Within r2SCAN, a dilute solid solution of tungsten in Ti4BN2 (Cmcm, #63) is found to have a heat of solution of W of 0.58 eV, a heat of solution of W at saturation of 0.60 eV and a change of volume by one atom of W of -1.0 Å³.
Within r2SCAN, a dilute solid solution of tungsten in hafnium zirconium nitride (Hf3ZrN) (Cm, #8) is found to have a heat of solution of W of 1.36 eV, a heat of solution of W at saturation of 1.59 eV and a change of volume by one atom of W of -9.2 Å³.